bare Mo(110) versus amorphous Si3N4 with 4.3 NH2 and 4.3 NH per nm², initial uptake of bis(tert-butylimido)bis(dimethylamido)molybdenum after the inhibitor acetic acid (100 Pa; a full layer wherever it stays), under 10 Pa of precursor
functional: transition-state theory on r²SCAN+rVV10 (no better than guessing on published processes)
remark: this method missed its lab check on sticking probabilities; first steps on ideal surfaces, not a film's selectivity; one patch of a glass that a learned potential made; the slab has a lower form; this approach missed its lab check on selectivity; uptake on Si3N4 is rough
log10 of the uptake rate on Mo(110) over that on Si3N4 (150 °C): 8.5